DFT results

When one antimony atom on an unsupported 1T-PtS₂ monolayer with two sulfur vacancies, one on each side, at the closest possible distance is calculated with r2SCAN+rVV10 (remark: not checked against measurements; the empty opening is metastable; leaving the opening costs more), the barrier to cross the sheet from its landing position is 1.74 eV.